Computed values

Within PBEsol, gamma-manganese monosulfide [P6₃mc] (spins up-down-up-down) is found to have a largest atomic spin magnetic moment of 4.135 μ_B and an energy relative to the ferromagnetically initialized state of -219.6 meV per Mn atom. In experiments on MnS (wurtzite, P63mc), the ordered moment is 5 μB (for Mn).
xenon(II) fluoride [I4/mmm] was studied in r2SCAN+D3(BJ), where its V/N equals 20.9 Å³ per atom.
lithium niobate-type zinc metagermanate was studied in TASK, where its calculated lowest direct bandgap equals 3.134 eV.
CaCuO₂ [Cmmm] (+3% biaxial strain in the (010) plane) was studied in HSE06, where its V/N equals 12.4 Å³ per atom.
Within r2SCAN, Cu₃AgTiTe₄ [I222] (-2.4% biaxial strain in the (001) plane, other dimensions held) is found to have a mean nearest-neighbour (NN) spacing of 2.559 Å, a d_min(Ti–first shell) of 2.661 Å and a longest center-to-vertex distance in the Ti coordination polyhedron of 3.043 Å.
Within rSCAN, Bi₂RuAlO₆ [R3̄] (remark: doubtful: it includes the strain energy of another functional's geometry) is found to have a formation energy per atom of -1.71 eV/atom.
Within PBEsol+DMFT, FePd₅Sb [P4/mmm] (-0.75% uniaxial strain along [110]) is found to have a calculated Eg of 0.00 eV.
Ni3Te2 [Cmcm] was studied in r2SCAN, where its D(E) averaged from about 0.2 eV below to about 0.2 eV above EF equals 0.671 states/eV per atom.